LAK on r2SCAN geometries gives an O atom (bonded to 2 In and 2 Zn; 2.96 Å from the defect) at interstitial H (charge -1; as H on metal; nearest metals Zn at 1.6 Å, Zn at 1.7 Å, Ga at 2.7 Å, Zn at 3.1 Å and In at 3.1 Å) in low-density amorphous InGaZnO₄ (5.24 g/cm³) (remark: such values missed their lab check; a learned potential made the glass; usually not the lowest form at this charge) a C_Q(¹⁷O) of -3.24 MHz. r2SCAN+rVV10 predicts that Ru(EtCp)2 adsorbed on β-Si3N4(0001) with 6.0 F and 6.0 NH per nm² (coverage 0.67 per nm², intact) has a shortest adsorbate-surface H(ads)···F(surf) contact (non-bonded) of 2.38 Å. scalar-relativistic PBE0 gives an isolated C⁰–F⁰ atom pair (pair energy minus the sum of the isolated-atom energies, lowest state found) (remark: not checked against measurements) an interatomic potential at 0.05 Å of 11172.2 eV, an interatomic potential at 0.07 Å of 7153.7 eV, an interatomic potential at 0.1 Å of 4287.8 eV, an interatomic potential at 0.125 Å of 3018.1 eV, an interatomic potential at 0.15 Å of 2214.7 eV and an interatomic potential at 0.2 Å of 1302.2 eV. hybrid DFT (HSE06) gives the complex formed by a F-for-O substitution and H at an interstitial site (F(O)–Hᵢ) in α-quartz SiO₂ (lowest-energy configuration for each charge state) (remark: the pair may not be bound; not checked against measurements) a lowest principal value of the elastic dipole tensor for q = +2, EF = E_VBM (positive = expansive) of -4.5 eV, an elastic dipole P_mid (intermediate eigenvalue, positive for outward expansion of the crystal), charge +2, EF = VBM of -4.1 eV and a maximum principal elastic dipole, charge +2, EF − E_VBM = 0 (positive for expansion) of 2.4 eV. r2SCAN+rVV10//rev-vdW-DF2 predicts that CHCCHCHCHO* + O* -> CHCCHCHCO* + OH* on Mo (110) (remark: not checked against measurements) has a ΔE_rxn (species adsorbed separately) of 0.49 eV. DFT (PBEsol) gives Rh_4/ML-MoS₂ (ML = monolayer) (lowest-energy structure found, unreacted with the surface) (remark: the same calculation in r2SCAN+rVV10 missed its lab check; rests on an intact structure that is metastable against reacting with the surface) an adatom detachment energy (one atom, final state an isolated adatom) of 0.94 eV. HSE06 ΔSCF on r2SCAN+rVV10 geometries predicts that a Br atom (bonded to Hf) of intact adsorbed HfBr4 on hydroxylated monoclinic HfO₂ (1̄11) facet with 2.3 terminal OH and 2.3 μ-OH groups per nm² (areal coverage of 0.76 per square nanometer) (remark: its lab check passed, but had no case like this; at best metastable, as a reacted form is lower; a bond of the surface opens) has a Br 3d5/2 BE (vs. E_vac of the adsorbate-free surface, one-point calibration to experiment) of 73.57 eV. HSE06 on r2SCAN geometries predicts that a Ga atom (bonded to 4 O at 1.80 to 1.93 Å) in a-Ga-Zn-O (cation ratio Ga:Zn = 2:1) (sample 1, generated by quenching, no defect introduced) (remark: such values missed their lab check; a learned potential made the glass) has a gallium-71 quadrupolar coupling C_Q of 18.0 MHz. r2SCAN+rVV10//rev-vdW-DF2 gives H(ads) on Ir(111) with an existing CH coverage of 7.8 nm⁻² (slab cell with a surface area of 1.03 nm²) (remark: the same calculation in rev-vdW-DF2 missed its lab check on clean surfaces) a formation energy E_f with respect to gaseous H₂ of -0.46 eV and a shift in adsorption energy vs. the clean surface (positive if weaker) of 0.16 eV. a collision-limit estimate on ωB97M(2)//PBE0-D3(BJ) predicts that the gas-phase reaction LiCl → Li + Cl (remark: not checked against measurements) has a log10(k∞,max/s⁻¹) at 200 °C of -35.6, a log10(k∞,max/s⁻¹) at 300 °C of -26.7 and a log10(k∞,max/s⁻¹) at 400 °C of -20.5. hybrid DFT (HSE06) predicts that C on N's site next to C on N's site in Si2N2O in Cmc21 (charge +1, spin 1/2, about C1 symmetry, nucleus: O with 2 Si at 1.61 to 1.63 Å, 2.82 Å from the atom with the most spin) (remark: this charge is never the stable one) has a Fermi contact hyperfine coupling a_iso of ¹⁷O of -1.72 MHz, a ¹⁷O dipolar hyperfine coupling T (A∥ = a_iso + 2T) of -4.19 MHz, an eQV_zz/h at the ¹⁷O nucleus of -5.08 MHz, an asymmetry of the EFG tensor of 0.08, a net unpaired spin inside the atomic Voronoi polyhedron of 0.022 electrons and a net p-electron spin within the atom's projector augmented-wave sphere of 0.019 electrons. r2SCAN with spin–orbit coupling + Boltzmann transport with a constant mean free path predicts that TiPtSi in Pnma (structure optimized with r2SCAN, axes chosen so that c > a > b) (remark: the same calculation in r2SCAN missed its lab check) has an effective carrier density derived from the magnitude of the averaged Hall coefficient at 295 K of 0.131 ×10²² cm⁻³ and a μH(295 K) per nm of mean free path of 4.36 cm²/(V s). r2SCAN+rVV10 gives Si(100)-(2×1) with one OH and one H on each dimer (OH all on the same side of the row) and adsorbed SiH₃Cl (undissociated, 0.85 molecules/nm²) a shortest O-H···Cl hydrogen bond length, from surface H to acceptor Cl of 2.31 Å, a maximum adsorption-induced Si–Cl bond length change of 0.026 Å and a maximum adsorption-induced Si–H bond length change of -0.004 Å. HSE06 on r2SCAN geometries predicts that a Zn atom (bonded to 4 O; 3.47 Å from the defect) at an O vacancy holding one H (charge -1; as H on metal; the missing O was bonded to 2 In and 1 Ga; nearest metals In at 1.9 Å, In at 2.1 Å, Ga at 2.9 Å, In at 3.1 Å and Ga at 3.2 Å) in a-InGaZnO (In:Ga:Zn = 4:2:3) (remark: such values missed their lab check; a learned potential made the glass; it may ionize in a larger cell; metals trap two of the electrons, and in HSE06 such forms are almost never as stable as charge +1; includes a lasting rearrangement of the glass) has an electric quadrupole interaction constant C_Q(⁶⁷Zn) of -17.6 MHz. LAK on r2SCAN geometries gives an O atom (bonded to 1 Ga and 2 Zn; 3.09 Å from the defect) at an O vacancy (charge +2; the missing O was bonded to 1 Ga and 2 Zn; nearest metals Zn at 2.3 Å, Zn at 2.6 Å, Zn at 2.7 Å, Zn at 2.7 Å and Ga at 3.1 Å) in a-Ga-Zn-O (cation ratio Ga:Zn = 1:5) (remark: such values missed their lab check; a learned potential made the glass; includes a lasting rearrangement of the glass; the sign means little, as η is near 1) a C_Q(¹⁷O) of -3.45 MHz. ωB97M-V//ωB97X-D3(BJ) gives the gas-phase dissociative ionization e⁻ + AlMe2(dmae) → AlMe2⁺ + dmae + 2 e⁻ (dmae: 2-dimethylaminoethoxo) (remark: not checked against measurements) a thermodynamic threshold energy at 0 K of 11.95 eV. DFT (PBEsol) gives HfO₂:Si (Pca2₁, Si on 6.25% of cation sites) ((001) thin film, -2% epitaxial strain, one Hf₃₀Si₂O₆₄ SQS supercell, lowest unconstrained path found for ferroelectric switching of 32 f.u.) (remark: not checked against measurements; the saddle is unconfirmed) an energy barrier to polarisation reversal, ΔEb of 16.3 meV per formula unit. DD-r2SCAN gives Tc on Ga's site in monoclinic Ga2O3 (on the Ga site with 6 O neighbours at a mean 2.00 Å, net spin 2 μB at charge +2 and 3 μB at charge +1) (remark: the host also self-traps holes; such values missed their lab check) an Eem for hole capture at q = +1 (vertical, if radiative) of 0.25 eV and a vertical optical transition energy for hole ionization at q = +2 of 2.30 eV. harmonic transition-state theory on optB88-vdW//rev-vdW-DF2 gives the reaction CH3C(CH2)NC* → CH3C(CH)NC* + H* on Ni/Si-terminated NiSi(111) (remark: the same calculation in rev-vdW-DF2 missed its lab check on barriers; the surface itself rearranges; the barrier may be far too high, as the path may not begin at the reactant's lowest pose) a log10 of the forward rate constant in s⁻¹ at 200 °C of -0.8, a log10 of the forward rate constant in s⁻¹ at 300 °C of 1.7, a log10 of the forward rate constant in s⁻¹ at 400 °C of 3.5 and a log₁₀(k_−1/s⁻¹), reverse step, per site with θ = 1 for each reacting adsorbate, T = 300 °C of 1.1. r2SCAN+rVV10 predicts that the reaction O-H* + HfI4 → O-HfI3* + HI on amorphous TiO₂ surface bearing 4.1 OH groups per nm² (in-plane cell area 1.46 nm²) (remark: one patch of a glass that a learned potential made) has a Bader charge on the reacting H atom in the transition state of 0.20 e, a Bader charge on the reacting Hf atom in the transition state of 2.29 e and a Bader charge on the reacting I atom in the transition state of -0.18 e. B3LYP-D4/C-PCM gives the second transition state in the aqueous cleavage of the Si-O bond of Si(OH)2F-OH by HF2⁻ (3 further explicit waters, etchant at 1 mol/L, associative path; at this point: 2 H transfers) a r(Si–O_leaving) of 1.714 Å and a magnitude of the unstable-mode frequency of 430 cm⁻¹. optB88-vdW//rev-vdW-DF2 gives Al(C₂H₅)₂I on the Al-terminated (110) surface of Al₃Ti (remark: the same calculation in rev-vdW-DF2 missed its lab check on binding energies; some starts fell apart, so it may be short-lived) a free energy of adsorption with harmonic vibrational contributions at 200 °C and 10 Pa of 0.00 eV, a free energy of adsorption with harmonic vibrational contributions at 300 °C and 10 Pa of 0.28 eV and a free energy of adsorption with harmonic vibrational contributions at 400 °C and 10 Pa of 0.56 eV. detailed balance with unit sticking on optB88-vdW//rev-vdW-DF2 predicts that SiHF3 adsorbed on Si-terminated MnP-type RhSi(011) (axes b < a < c) (remark: the same calculation in rev-vdW-DF2 missed its lab check on binding energies) has a log10 of the thermal desorption rate constant k_des in s⁻¹ at 200 °C of 12.2, a log10 of the thermal desorption rate constant k_des in s⁻¹ at 300 °C of 12.6 and a log10 of the thermal desorption rate constant k_des in s⁻¹ at 400 °C of 12.8. HSE06 ΔSCF predicts that a Hf atom (bonded to 5 O at 1.89 to 2.17 Å; 2.8 Å into the amorphous Hf0.5Zr0.5O2 from the SiO2/Hf0.5Zr0.5O2 interface nearest the channel's lower face) in a stack of Hf₀.₅Zr₀.₅O₂ on SiO₂/Si(001) (remark: atoms' shifts narrowly missed their lab check; one small model of the interface; a final state kept from drawing electrons into an empty level; the frozen core made Hf's shifts 21% too large in test molecules) has a Hf 4f chemical shift from the average binding energy in the bulk-like region of the amorphous Hf₀.₅Zr₀.₅O₂ of 0.03 eV.